First-principles data

formula & system & functional & mean separation of the defect's aluminum atom from 4 neighbouring oxygen atoms [Å] \\
\hline
C-type yttrium oxide & Al replacing Y paired with a vacant O site (Al$_{\mathrm{Y}}$–Va$_{\mathrm{O}}$), q = +1, point group C1 & HSE06 at r²SCAN's lattice & 1.863 \\